formula; space group; system; functional; unit-cell parameter a [Å]; length of lattice vector b [Å]; lattice parameter c [Å]; average of the 4 shortest interatomic distances from the doping site [Å]; relative change in volume per atom [%]
In4Ga3AlN8 (indium gallium aluminum nitride); Cm, monoclinic; Cd on the In site (site 2 of 4), 1-in-8 replacement; PBEsol; 12.31; 3.315; 11.70; 2.208; -0.003